DFT results

bare, unpassivated (001) surface of the C54 polymorph of TiSi2, surface Ti atom (bonded to H and 7 Si, and to C and Al of the adsorbate; 0.1 Å above the adsorbate-free surface's top heavy atom) beside intact adsorbed AlMe2(OiPr), coverage 0.64 per nm² / PBEsol ΔSCF on r²SCAN+rVV10 geometries (remark: its lab check passed, but had no case like this; the thin slab distorts; the surface is metastable, as it has a lower form; a bond of the surface opens) / ΔBE(Ti 2p3/2) vs. the substrate peak 0.51 eV
bare TiN(100) surface, surface Ti atom (bonded to 5 N, and to O of the adsorbate; level with the adsorbate-free surface's top heavy atom; one of 3 alike) beside reacted MeSO3H (split into CH3O2S (on Ti) and OH (on Ti)), coverage 0.86 per nm² / PBEsol ΔSCF on r²SCAN+rVV10 geometries (remark: its lab check passed, but had no case like this; other products may be lower) / ΔBE(Ti 2p3/2) vs. the substrate peak 0.36 eV